Relaxed structures from a DFT study of these cases:
- a 2-atom Sn cluster on θ-TaN(0001), with a full layer of NH in the places of the next N
- a single Sn adatom on θ-TaN(0001), with a full layer of NH in the places of the next N
- a 3-atom Sn cluster on θ-TaN(0001), with a full layer of NH in the places of the next N
- a 4-atom Sn cluster on θ-TaN(0001), with a full layer of NH in the places of the next N

They can include metastable forms and reference structures, such as a clean host or a free molecule. Learned potentials proposed many of the starting structures, and made any amorphous part.

A slab (H12N48SnTa48), relaxed in PBEsol with the first 36 atoms held:
109
Lattice="10.1499 0 0 -5.0749 8.79 0 0 0 29.4" pbc="T T F"
Ta 0 0 2
Ta 5.075 0 2
Ta 2.537 1.465 2
Ta 7.612 1.465 2
Ta 0 2.93 2
Ta 5.075 2.93 2
Ta -2.538 4.395 2
Ta 2.537 4.395 2
Ta 0 5.86 2
Ta 5.075 5.86 2
Ta -2.538 7.325 2
Ta 2.537 7.325 2
N 3.383 0 3.44
N 8.458 0 3.44
N 0.846 1.465 3.44
N 5.921 1.465 3.44
N -1.692 2.93 3.44
N 3.383 2.93 3.44
N 0.846 4.395 3.44
N 5.921 4.395 3.44
N -1.692 5.86 3.44
N 3.383 5.86 3.44
N -4.229 7.325 3.44
N 0.846 7.325 3.44
Ta 0 0 4.88
Ta 5.075 0 4.88
Ta 2.537 1.465 4.88
Ta 7.612 1.465 4.88
Ta 0 2.93 4.88
Ta 5.075 2.93 4.88
Ta -2.538 4.395 4.88
Ta 2.537 4.395 4.88
Ta 0 5.86 4.88
Ta 5.075 5.86 4.88
Ta -2.538 7.325 4.88
Ta 2.537 7.325 4.88
N 3.383 -0.001 6.308
N 8.458 0.001 6.308
N 0.845 1.465 6.308
N 5.92 1.466 6.31
N -1.692 2.929 6.308
N 3.384 2.931 6.309
N 0.846 4.395 6.31
N 5.919 4.395 6.309
N -1.691 5.86 6.308
N 3.384 5.859 6.309
N 0.845 7.325 6.308
N 5.92 7.324 6.31
Ta 5.073 0.002 7.757
Ta 2.537 1.465 7.755
Ta 7.611 1.468 7.757
Ta 0.002 2.929 7.757
Ta 5.073 2.932 7.761
Ta -2.537 4.395 7.755
Ta 2.54 4.395 7.761
Ta 0.002 5.86 7.757
Ta 5.073 5.858 7.761
Ta -2.538 7.322 7.757
Ta 2.537 7.325 7.755
Ta 5.073 8.788 7.757
N 3.377 0 9.159
N 8.451 0 9.159
N 0.849 1.459 9.159
N 5.913 1.478 9.167
N -1.688 2.936 9.159
N 3.383 2.93 9.168
N 0.861 4.395 9.167
N 5.92 4.395 9.168
N -1.688 5.855 9.159
N 3.383 5.86 9.168
N 0.849 7.331 9.159
N 5.913 7.312 9.167
Ta 5.074 0.003 10.614
Ta 2.533 1.458 10.598
Ta 7.61 1.467 10.614
Ta 0.003 2.931 10.614
Ta 5.084 2.914 10.63
Ta -2.529 4.395 10.598
Ta 2.519 4.395 10.63
Ta 0.003 5.86 10.614
Ta 5.084 5.876 10.63
Ta -2.539 7.323 10.614
Ta 2.533 7.333 10.598
Ta 5.074 8.787 10.614
N 3.384 0.003 11.851
N 0.848 1.467 11.851
N 5.929 1.451 11.859
N 8.456 2.931 11.851
N 0.829 4.395 11.859
N -1.694 5.859 11.851
N -4.221 7.339 11.859
N 0.848 7.323 11.851
N 3.383 8.787 11.851
N 3.4 2.959 11.987
N 5.887 4.395 11.987
N 3.4 5.831 11.986
H 3.002 2.272 12.654
H 6.681 4.396 12.654
H 3.002 6.519 12.653
H 8.452 0.054 12.871
H 0.802 1.433 12.87
H 5.939 1.434 12.88
H -1.642 2.909 12.871
H 0.81 4.396 12.88
H -1.642 5.882 12.871
H -4.212 7.356 12.88
H 0.802 7.358 12.871
H -1.698 8.736 12.87
Sn 4.229 4.395 13.386

A slab (H12N48SnTa48, net moment 3.6 μB), relaxed in r2SCAN+rVV10 with the first 36 atoms held:
109
Lattice="10.1499 0 0 -5.0749 8.79 0 0 0 29.4" pbc="T T F"
Ta 0 0 2
Ta 5.075 0 2
Ta 2.537 1.465 2
Ta 7.612 1.465 2
Ta 0 2.93 2
Ta 5.075 2.93 2
Ta -2.538 4.395 2
Ta 2.537 4.395 2
Ta 0 5.86 2
Ta 5.075 5.86 2
Ta -2.538 7.325 2
Ta 2.537 7.325 2
N 3.383 0 3.44
N 8.458 0 3.44
N 0.846 1.465 3.44
N 5.921 1.465 3.44
N -1.692 2.93 3.44
N 3.383 2.93 3.44
N 0.846 4.395 3.44
N 5.921 4.395 3.44
N -1.692 5.86 3.44
N 3.383 5.86 3.44
N -4.229 7.325 3.44
N 0.846 7.325 3.44
Ta 0 0 4.88
Ta 5.075 0 4.88
Ta 2.537 1.465 4.88
Ta 7.612 1.465 4.88
Ta 0 2.93 4.88
Ta 5.075 2.93 4.88
Ta -2.538 4.395 4.88
Ta 2.537 4.395 4.88
Ta 0 5.86 4.88
Ta 5.075 5.86 4.88
Ta -2.538 7.325 4.88
Ta 2.537 7.325 4.88
N 3.383 0 6.314
N 8.458 0 6.314
N 0.845 1.465 6.314
N 5.92 1.466 6.316
N -1.692 2.93 6.314
N 3.384 2.931 6.315
N 0.847 4.395 6.316
N 5.919 4.395 6.315
N -1.692 5.86 6.314
N 3.384 5.859 6.315
N 0.845 7.325 6.314
N 5.92 7.324 6.316
Ta 5.073 0.002 7.769
Ta 2.537 1.465 7.767
Ta 7.611 1.467 7.769
Ta 0.002 2.929 7.769
Ta 5.073 2.933 7.773
Ta -2.537 4.395 7.768
Ta 2.54 4.395 7.773
Ta 0.002 5.861 7.769
Ta 5.073 5.858 7.773
Ta -2.538 7.322 7.769
Ta 2.537 7.325 7.768
Ta 5.073 8.788 7.769
N 3.376 0 9.176
N 8.452 0 9.176
N 0.849 1.459 9.176
N 5.913 1.478 9.184
N -1.689 2.935 9.176
N 3.384 2.931 9.185
N 0.861 4.395 9.184
N 5.919 4.395 9.185
N -1.689 5.854 9.176
N 3.384 5.859 9.185
N 0.849 7.33 9.176
N 5.913 7.312 9.184
Ta 5.073 0.003 10.639
Ta 2.533 1.458 10.623
Ta 7.61 1.468 10.64
Ta 0.004 2.931 10.639
Ta -2.53 4.395 10.623
Ta 0.003 5.859 10.64
Ta -2.541 7.323 10.639
Ta 2.534 7.332 10.623
Ta 5.074 8.786 10.639
Ta 5.084 2.914 10.656
Ta 2.519 4.395 10.656
Ta 5.084 5.877 10.656
N 3.384 0.003 11.878
N 5.929 1.45 11.887
N 0.847 1.468 11.878
N 8.455 2.93 11.878
N 0.828 4.395 11.887
N -1.695 5.86 11.878
N -4.22 7.341 11.888
N 0.847 7.323 11.878
N 3.385 8.787 11.878
N 3.402 2.963 12.027
N 5.883 4.394 12.028
N 3.401 5.827 12.028
H 3.011 2.286 12.69
H 6.664 4.39 12.69
H 3.007 6.501 12.69
H 8.455 0.05 12.889
H 0.805 1.435 12.889
H 5.94 1.431 12.899
H -1.645 2.909 12.889
H 0.807 4.395 12.899
H -1.647 5.883 12.889
H -4.208 7.362 12.9
H 0.804 7.355 12.889
H -1.698 8.74 12.889
Sn 4.229 4.395 13.425

A slab (H12N48SnTa48), relaxed in RPBE with the first 36 atoms held:
109
Lattice="10.1499 0 0 -5.0749 8.79 0 0 0 29.4" pbc="T T F"
Ta 0 0 2
Ta 5.075 0 2
Ta 2.537 1.465 2
Ta 7.612 1.465 2
Ta 0 2.93 2
Ta 5.075 2.93 2
Ta -2.538 4.395 2
Ta 2.537 4.395 2
Ta 0 5.86 2
Ta 5.075 5.86 2
Ta -2.538 7.325 2
Ta 2.537 7.325 2
N 3.383 0 3.44
N 8.458 0 3.44
N 0.846 1.465 3.44
N 5.921 1.465 3.44
N -1.692 2.93 3.44
N 3.383 2.93 3.44
N 0.846 4.395 3.44
N 5.921 4.395 3.44
N -1.692 5.86 3.44
N 3.383 5.86 3.44
N -4.229 7.325 3.44
N 0.846 7.325 3.44
Ta 0 0 4.88
Ta 5.075 0 4.88
Ta 2.537 1.465 4.88
Ta 7.612 1.465 4.88
Ta 0 2.93 4.88
Ta 5.075 2.93 4.88
Ta -2.538 4.395 4.88
Ta 2.537 4.395 4.88
Ta 0 5.86 4.88
Ta 5.075 5.86 4.88
Ta -2.538 7.325 4.88
Ta 2.537 7.325 4.88
N 3.383 0 6.335
N 8.458 0 6.335
N 0.845 1.465 6.335
N 5.92 1.466 6.338
N -1.692 2.93 6.335
N 3.384 2.931 6.337
N 0.847 4.395 6.338
N 5.919 4.395 6.337
N -1.692 5.86 6.335
N 3.384 5.859 6.337
N 0.845 7.325 6.335
N 5.92 7.324 6.338
Ta 5.073 0.002 7.812
Ta 2.537 1.465 7.811
Ta 7.611 1.467 7.812
Ta 0.002 2.93 7.812
Ta 5.073 2.932 7.819
Ta -2.538 4.395 7.811
Ta 2.54 4.395 7.819
Ta 0.002 5.86 7.812
Ta 5.073 5.858 7.819
Ta -2.539 7.323 7.812
Ta 2.537 7.325 7.811
Ta 5.073 8.788 7.812
N 3.377 0 9.24
N 8.452 0 9.24
N 0.849 1.46 9.24
N -1.689 2.936 9.24
N -1.689 5.855 9.24
N 0.849 7.33 9.24
N 5.912 1.479 9.25
N 3.384 2.931 9.251
N 0.862 4.395 9.25
N 5.919 4.395 9.251
N 3.384 5.859 9.251
N 5.912 7.311 9.25
Ta 5.074 0.003 10.725
Ta 2.533 1.458 10.709
Ta 7.61 1.467 10.725
Ta 0.003 2.93 10.725
Ta 5.083 2.915 10.75
Ta -2.53 4.395 10.709
Ta 2.52 4.395 10.75
Ta 0.003 5.86 10.725
Ta 5.083 5.875 10.75
Ta -2.539 7.323 10.725
Ta 2.533 7.332 10.709
Ta 5.074 8.787 10.725
N 3.384 0.002 11.987
N 5.93 1.448 11.997
N 0.847 1.467 11.987
N 8.456 2.93 11.987
N 0.826 4.395 11.997
N -1.694 5.86 11.987
N -4.22 7.342 11.997
N 0.847 7.323 11.987
N 3.384 8.788 11.987
N 3.401 2.961 12.148
N 5.885 4.395 12.147
N 3.401 5.829 12.147
H 3.004 2.273 12.803
H 6.679 4.395 12.803
H 3.004 6.516 12.803
H 8.453 0.052 13.004
H 0.803 1.434 13.004
H 5.943 1.426 13.015
H -1.644 2.909 13.004
H 0.801 4.395 13.015
H -1.644 5.881 13.004
H -4.207 7.364 13.014
H 0.803 7.356 13.004
H -1.697 8.738 13.004
Sn 4.229 4.395 13.588

A slab (H12N48Sn2Ta48), relaxed in PBEsol with the first 36 atoms held:
110
Lattice="10.1499 0 0 -5.0749 8.79 0 0 0 29.4" pbc="T T F"
Ta 0 0 2
Ta 5.075 0 2
Ta 2.537 1.465 2
Ta 7.612 1.465 2
Ta 0 2.93 2
Ta 5.075 2.93 2
Ta -2.538 4.395 2
Ta 2.537 4.395 2
Ta 0 5.86 2
Ta 5.075 5.86 2
Ta -2.538 7.325 2
Ta 2.537 7.325 2
N 3.383 0 3.44
N 8.458 0 3.44
N 0.846 1.465 3.44
N 5.921 1.465 3.44
N -1.692 2.93 3.44
N 3.383 2.93 3.44
N 0.846 4.395 3.44
N 5.921 4.395 3.44
N -1.692 5.86 3.44
N 3.383 5.86 3.44
N -4.229 7.325 3.44
N 0.846 7.325 3.44
Ta 0 0 4.88
Ta 5.075 0 4.88
Ta 2.537 1.465 4.88
Ta 7.612 1.465 4.88
Ta 0 2.93 4.88
Ta 5.075 2.93 4.88
Ta -2.538 4.395 4.88
Ta 2.537 4.395 4.88
Ta 0 5.86 4.88
Ta 5.075 5.86 4.88
Ta -2.538 7.325 4.88
Ta 2.537 7.325 4.88
N 3.384 -0.001 6.311
N 8.459 0 6.309
N 0.846 1.465 6.309
N 5.919 1.465 6.312
N -1.692 2.93 6.309
N 3.384 2.931 6.31
N 0.846 4.396 6.309
N 5.919 4.394 6.311
N -1.692 5.86 6.31
N 3.384 5.861 6.31
N -4.229 7.324 6.311
N 0.845 7.326 6.311
Ta 0.003 0.001 7.757
Ta 5.072 0.002 7.76
Ta 2.54 1.466 7.756
Ta 7.611 1.467 7.753
Ta 0.003 2.933 7.755
Ta 5.072 2.93 7.762
Ta 2.538 4.398 7.757
Ta 7.607 4.393 7.755
Ta -0.002 5.863 7.756
Ta 5.073 5.859 7.761
Ta -2.54 7.324 7.758
Ta 2.536 7.329 7.756
N 8.465 0.013 9.156
N 0.86 1.467 9.161
N 5.912 1.464 9.177
N -1.69 2.931 9.159
N 3.389 2.929 9.169
N 0.848 4.402 9.158
N 5.912 4.379 9.172
N -1.706 5.853 9.164
N 3.386 5.866 9.163
N 0.834 7.34 9.167
N 5.923 7.315 9.169
N -1.691 8.786 9.17
Ta 0.018 0.007 10.616
Ta 2.539 1.462 10.605
Ta 7.632 1.462 10.597
Ta 0.006 2.936 10.614
Ta 5.075 2.914 10.636
Ta 2.525 4.421 10.614
Ta 7.612 4.377 10.607
Ta -0.022 5.86 10.611
Ta 5.074 5.864 10.63
Ta -2.541 7.304 10.617
Ta 2.535 7.348 10.608
Ta -0.002 8.771 10.638
N 8.473 0.001 11.847
N 0.836 4.405 11.848
N 0.85 1.481 11.859
N 8.452 2.924 11.863
N -1.703 5.846 11.866
N 3.371 5.888 11.851
N -4.228 7.337 11.87
N 0.872 7.28 11.86
N 3.378 0.096 12.01
N 5.906 1.465 11.97
N 3.337 3.015 11.969
N 5.85 4.405 12.001
H 6.748 1.671 12.559
H 2.693 2.44 12.559
H 6.68 4.593 12.604
H -2.328 8.288 12.59
H 0.784 1.425 12.877
H -1.575 2.939 12.877
H 0.856 4.42 12.869
H -1.61 5.853 12.884
H 3.321 5.974 12.871
H 0.945 7.137 12.876
H 5.829 7.271 12.886
H 3.412 8.753 12.868
Sn 4.541 3.687 13.646
Sn 4.822 0.52 13.658

A slab (H12N48Sn2Ta48, net moment 2 μB), relaxed in PBEsol with the first 36 atoms held:
110
Lattice="10.1499 0 0 -5.0749 8.79 0 0 0 29.4" pbc="T T F"
Ta 0 0 2
Ta 5.075 0 2
Ta 2.537 1.465 2
Ta 7.612 1.465 2
Ta 0 2.93 2
Ta 5.075 2.93 2
Ta -2.538 4.395 2
Ta 2.537 4.395 2
Ta 0 5.86 2
Ta 5.075 5.86 2
Ta -2.538 7.325 2
Ta 2.537 7.325 2
N 3.383 0 3.44
N 8.458 0 3.44
N 0.846 1.465 3.44
N 5.921 1.465 3.44
N -1.692 2.93 3.44
N 3.383 2.93 3.44
N 0.846 4.395 3.44
N 5.921 4.395 3.44
N -1.692 5.86 3.44
N 3.383 5.86 3.44
N -4.229 7.325 3.44
N 0.846 7.325 3.44
Ta 0 0 4.88
Ta 5.075 0 4.88
Ta 2.537 1.465 4.88
Ta 7.612 1.465 4.88
Ta 0 2.93 4.88
Ta 5.075 2.93 4.88
Ta -2.538 4.395 4.88
Ta 2.537 4.395 4.88
Ta 0 5.86 4.88
Ta 5.075 5.86 4.88
Ta -2.538 7.325 4.88
Ta 2.537 7.325 4.88
N 3.383 0 6.308
N 8.458 0 6.308
N 0.845 1.465 6.308
N 5.92 1.466 6.31
N -1.692 2.93 6.308
N 3.384 2.931 6.309
N 0.846 4.395 6.31
N 5.92 4.395 6.309
N -1.692 5.86 6.308
N 3.384 5.859 6.309
N -4.23 7.324 6.31
N 0.845 7.325 6.308
Ta 5.073 0.002 7.757
Ta 2.537 1.465 7.756
Ta 7.612 1.467 7.757
Ta 0.002 2.93 7.757
Ta 5.074 2.932 7.761
Ta -2.538 4.395 7.756
Ta 2.54 4.395 7.76
Ta 0.002 5.861 7.757
Ta 5.074 5.858 7.761
Ta -2.538 7.323 7.757
Ta 2.537 7.325 7.756
Ta 5.073 8.788 7.757
N 3.377 0 9.159
N 8.452 0 9.159
N 0.849 1.46 9.159
N 5.914 1.477 9.166
N -1.689 2.935 9.159
N 3.384 2.931 9.166
N 0.859 4.395 9.166
N 5.919 4.395 9.166
N -1.689 5.855 9.159
N 3.384 5.859 9.166
N 0.849 7.33 9.159
N 5.914 7.313 9.166
Ta 5.073 0.003 10.615
Ta 2.533 1.458 10.602
Ta 7.611 1.468 10.615
Ta 0.003 2.93 10.615
Ta 5.085 2.912 10.625
Ta -2.53 4.395 10.602
Ta 2.517 4.395 10.625
Ta 0.003 5.86 10.615
Ta 5.085 5.878 10.625
Ta -2.539 7.322 10.615
Ta 2.533 7.332 10.601
Ta 5.073 8.787 10.615
N 3.383 0.003 11.851
N 0.849 1.466 11.852
N 5.928 1.451 11.856
N 8.455 2.932 11.852
N 0.83 4.395 11.856
N -1.695 5.858 11.852
N -4.222 7.339 11.856
N 0.849 7.324 11.851
N 3.382 8.787 11.851
N 3.404 2.967 11.99
N 5.877 4.395 11.99
N 3.404 5.824 11.989
H 3.006 2.278 12.657
H 6.673 4.396 12.657
H 3.007 6.513 12.657
H 8.453 0.05 12.871
H 0.804 1.434 12.871
H 5.936 1.438 12.877
H -1.643 2.909 12.871
H 0.817 4.395 12.877
H -1.644 5.881 12.871
H -4.215 7.351 12.877
H 0.805 7.355 12.871
H -1.698 8.738 12.871
Sn 4.227 4.396 13.373
Sn 4.182 4.427 16.174

A slab (H12N48Sn2Ta48, net moment 2 μB), relaxed in PBEsol with the first 36 atoms held:
110
Lattice="10.1499 0 0 -5.0749 8.79 0 0 0 29.4" pbc="T T F"
Ta 0 0 2
Ta 5.075 0 2
Ta 2.537 1.465 2
Ta 7.612 1.465 2
Ta 0 2.93 2
Ta 5.075 2.93 2
Ta -2.538 4.395 2
Ta 2.537 4.395 2
Ta 0 5.86 2
Ta 5.075 5.86 2
Ta -2.538 7.325 2
Ta 2.537 7.325 2
N 3.383 0 3.44
N 8.458 0 3.44
N 0.846 1.465 3.44
N 5.921 1.465 3.44
N -1.692 2.93 3.44
N 3.383 2.93 3.44
N 0.846 4.395 3.44
N 5.921 4.395 3.44
N -1.692 5.86 3.44
N 3.383 5.86 3.44
N -4.229 7.325 3.44
N 0.846 7.325 3.44
Ta 0 0 4.88
Ta 5.075 0 4.88
Ta 2.537 1.465 4.88
Ta 7.612 1.465 4.88
Ta 0 2.93 4.88
Ta 5.075 2.93 4.88
Ta -2.538 4.395 4.88
Ta 2.537 4.395 4.88
Ta 0 5.86 4.88
Ta 5.075 5.86 4.88
Ta -2.538 7.325 4.88
Ta 2.537 7.325 4.88
N 3.383 0 6.308
N 8.459 0.001 6.309
N 0.845 1.465 6.309
N 5.921 1.465 6.31
N -1.691 2.929 6.309
N 3.383 2.93 6.308
N 0.845 4.394 6.31
N 5.92 4.395 6.308
N -1.692 5.86 6.308
N 3.383 5.86 6.308
N -4.23 7.326 6.31
N 0.845 7.325 6.308
Ta -0.001 0.002 7.76
Ta 5.077 -0.001 7.757
Ta 2.537 1.465 7.756
Ta 7.615 1.465 7.76
Ta -0.001 2.928 7.76
Ta 5.077 2.931 7.757
Ta -2.538 4.395 7.756
Ta 2.537 4.393 7.757
Ta -0.002 5.858 7.757
Ta 5.073 5.862 7.757
Ta -2.538 7.327 7.757
Ta 2.537 7.325 7.756
N 3.386 0.006 9.16
N 8.459 0.001 9.165
N 0.845 1.465 9.166
N 5.934 1.465 9.166
N -1.691 2.929 9.165
N 3.386 2.924 9.16
N 0.839 4.383 9.167
N 5.924 4.4 9.159
N -1.698 5.86 9.159
N 3.377 5.86 9.159
N -4.236 7.338 9.167
N 0.849 7.32 9.159
Ta 5.079 0 10.615
Ta 2.546 1.465 10.603
Ta 7.592 1.465 10.625
Ta 0.01 2.948 10.626
Ta 5.079 2.93 10.615
Ta -2.542 4.402 10.602
Ta 2.535 4.392 10.615
Ta -0.002 5.857 10.615
Ta 5.073 5.863 10.615
Ta -2.539 7.328 10.615
Ta 2.533 7.318 10.602
Ta -5.065 8.772 10.626
N 3.381 0.001 11.851
N 5.906 1.465 11.856
N 3.381 2.929 11.851
N 0.853 4.408 11.857
N 5.923 4.394 11.851
N -1.692 5.857 11.852
N 3.383 5.863 11.852
N -4.222 7.312 11.857
N 0.848 7.326 11.851
N 8.479 0.039 11.991
N 0.803 1.465 11.992
N 8.479 2.892 11.99
H 1.598 1.465 12.661
H 8.077 3.584 12.654
H 3.002 8.137 12.653
H 5.897 1.466 12.879
H 3.435 2.952 12.87
H 0.858 4.417 12.878
H 5.877 4.429 12.871
H 3.377 5.808 12.871
H -1.698 5.912 12.871
H -4.217 7.303 12.878
H 0.802 7.291 12.871
H -1.64 8.767 12.87
Sn -0.846 1.466 13.374
Sn -0.757 1.483 16.181

A slab (H12N48Sn2Ta48, net moment 4.5 μB), relaxed in r2SCAN+rVV10 with the first 36 atoms held:
110
Lattice="10.1499 0 0 -5.0749 8.79 0 0 0 29.4" pbc="T T F"
Ta 0 0 2
Ta 5.075 0 2
Ta 2.537 1.465 2
Ta 7.612 1.465 2
Ta 0 2.93 2
Ta 5.075 2.93 2
Ta -2.538 4.395 2
Ta 2.537 4.395 2
Ta 0 5.86 2
Ta 5.075 5.86 2
Ta -2.538 7.325 2
Ta 2.537 7.325 2
N 3.383 0 3.44
N 8.458 0 3.44
N 0.846 1.465 3.44
N 5.921 1.465 3.44
N -1.692 2.93 3.44
N 3.383 2.93 3.44
N 0.846 4.395 3.44
N 5.921 4.395 3.44
N -1.692 5.86 3.44
N 3.383 5.86 3.44
N -4.229 7.325 3.44
N 0.846 7.325 3.44
Ta 0 0 4.88
Ta 5.075 0 4.88
Ta 2.537 1.465 4.88
Ta 7.612 1.465 4.88
Ta 0 2.93 4.88
Ta 5.075 2.93 4.88
Ta -2.538 4.395 4.88
Ta 2.537 4.395 4.88
Ta 0 5.86 4.88
Ta 5.075 5.86 4.88
Ta -2.538 7.325 4.88
Ta 2.537 7.325 4.88
N 3.384 -0.001 6.316
N 8.459 0 6.315
N 0.847 1.466 6.315
N 5.919 1.465 6.317
N -1.692 2.93 6.315
N 3.384 2.93 6.316
N 0.846 4.396 6.315
N 5.919 4.395 6.317
N -1.693 5.86 6.316
N 3.384 5.86 6.315
N -4.229 7.324 6.317
N 0.845 7.326 6.316
Ta 0.003 0.001 7.768
Ta 5.072 0.001 7.771
Ta 2.54 1.466 7.769
Ta 7.612 1.466 7.764
Ta 0.003 2.932 7.768
Ta 5.072 2.929 7.774
Ta 2.538 4.397 7.769
Ta 7.607 4.393 7.768
Ta -0.002 5.862 7.767
Ta 5.073 5.858 7.774
Ta -2.539 7.323 7.769
Ta 2.537 7.329 7.766
N 8.464 0.013 9.172
N 0.861 1.467 9.179
N 5.912 1.464 9.193
N -1.691 2.93 9.177
N 3.389 2.928 9.188
N 0.85 4.402 9.175
N 5.911 4.379 9.189
N -1.706 5.853 9.181
N 3.386 5.866 9.181
N 0.835 7.338 9.183
N 5.923 7.315 9.185
N -1.689 8.787 9.188
Ta 0.017 0.006 10.641
Ta 2.542 1.461 10.633
Ta 7.63 1.459 10.622
Ta 0.005 2.935 10.639
Ta 2.526 4.419 10.64
Ta 7.612 4.378 10.632
Ta -0.019 5.859 10.634
Ta -2.539 7.305 10.641
Ta 2.536 7.347 10.627
Ta 5.077 2.912 10.659
Ta 5.074 5.864 10.658
Ta 0.004 8.767 10.658
N 8.471 -0.001 11.873
N 0.848 1.479 11.885
N 8.453 2.925 11.889
N 0.835 4.405 11.876
N -1.701 5.848 11.892
N 3.367 5.889 11.881
N -4.228 7.336 11.897
N 0.869 7.286 11.892
N 5.896 1.469 12.019
N 3.338 3.021 12.019
N 3.382 0.099 12.059
N 5.846 4.403 12.05
H 6.726 1.685 12.594
H 2.68 2.479 12.597
H 6.671 4.582 12.64
H -2.328 8.306 12.624
H 0.783 1.422 12.896
H -1.581 2.938 12.895
H 0.847 4.417 12.889
H -1.61 5.851 12.902
H 3.287 6.024 12.883
H 0.966 7.099 12.886
H 5.837 7.28 12.905
H 3.414 8.756 12.885
Sn 4.816 0.522 13.679
Sn 4.515 3.76 13.673

A slab (H12N48Sn2Ta48), relaxed in RPBE with the first 36 atoms held:
110
Lattice="10.1499 0 0 -5.0749 8.79 0 0 0 29.4" pbc="T T F"
Ta 0 0 2
Ta 5.075 0 2
Ta 2.537 1.465 2
Ta 7.612 1.465 2
Ta 0 2.93 2
Ta 5.075 2.93 2
Ta -2.538 4.395 2
Ta 2.537 4.395 2
Ta 0 5.86 2
Ta 5.075 5.86 2
Ta -2.538 7.325 2
Ta 2.537 7.325 2
N 3.383 0 3.44
N 8.458 0 3.44
N 0.846 1.465 3.44
N 5.921 1.465 3.44
N -1.692 2.93 3.44
N 3.383 2.93 3.44
N 0.846 4.395 3.44
N 5.921 4.395 3.44
N -1.692 5.86 3.44
N 3.383 5.86 3.44
N -4.229 7.325 3.44
N 0.846 7.325 3.44
Ta 0 0 4.88
Ta 5.075 0 4.88
Ta 2.537 1.465 4.88
Ta 7.612 1.465 4.88
Ta 0 2.93 4.88
Ta 5.075 2.93 4.88
Ta -2.538 4.395 4.88
Ta 2.537 4.395 4.88
Ta 0 5.86 4.88
Ta 5.075 5.86 4.88
Ta -2.538 7.325 4.88
Ta 2.537 7.325 4.88
N 3.384 -0.001 6.338
N 8.459 0 6.336
N 0.847 1.465 6.336
N 5.919 1.465 6.339
N -1.692 2.929 6.336
N 3.384 2.93 6.338
N 0.846 4.396 6.336
N 5.919 4.394 6.338
N -1.692 5.86 6.337
N 3.384 5.86 6.336
N -4.229 7.324 6.337
N 0.845 7.326 6.337
Ta 0.003 0 7.81
Ta 5.072 0.001 7.817
Ta 2.541 1.466 7.813
Ta 7.611 1.466 7.807
Ta 0.004 2.931 7.809
Ta 5.073 2.929 7.821
Ta 2.539 4.396 7.813
Ta 7.607 4.393 7.81
Ta -0.001 5.862 7.809
Ta 5.073 5.858 7.816
Ta -2.539 7.324 7.811
Ta 2.537 7.328 7.809
N 8.464 0.012 9.234
N 0.862 1.466 9.241
N -1.692 2.93 9.238
N 0.85 4.401 9.237
N -1.706 5.852 9.242
N 3.386 5.864 9.243
N 0.834 7.34 9.248
N 5.924 7.315 9.247
N 5.911 1.464 9.263
N 3.39 2.928 9.255
N 5.913 4.378 9.254
N -1.689 8.787 9.253
Ta 0.019 0.005 10.723
Ta 2.541 1.458 10.719
Ta 7.633 1.462 10.706
Ta 0.008 2.934 10.72
Ta 2.526 4.418 10.728
Ta 7.614 4.375 10.715
Ta -0.021 5.858 10.716
Ta 5.075 5.861 10.741
Ta -2.541 7.301 10.724
Ta 2.535 7.348 10.713
Ta 5.078 2.913 10.757
Ta -0.001 8.769 10.755
N 8.475 -0.001 11.978
N 0.847 1.479 11.991
N 8.457 2.925 11.994
N 0.833 4.404 11.981
N -1.701 5.847 11.997
N 3.371 5.894 11.981
N -4.229 7.336 12.001
N 0.874 7.275 11.994
N 5.899 1.461 12.132
N 3.338 3.025 12.132
N 3.38 0.1 12.171
N 5.843 4.412 12.16
H 6.742 1.662 12.702
H 2.694 2.45 12.703
H 6.675 4.599 12.747
H -2.332 8.293 12.731
H 0.781 1.425 13.007
H -1.576 2.939 13.006
H 0.841 4.415 12.999
H -1.613 5.852 13.012
H 3.315 5.994 12.995
H 0.957 7.111 13
H 5.833 7.28 13.015
H 3.418 8.755 12.996
Sn 4.819 0.507 13.874
Sn 4.534 3.704 13.862
